compound, space group, functional, heat of formation [eV per atom]
monoclinic Sc₂Si₂O₇, "P2₁/c, No. 14", r²SCAN, -3.44
orthorhombic HgCd₂Te₃, "Cmc2₁, No. 36", r2SCAN+rVV10, -0.39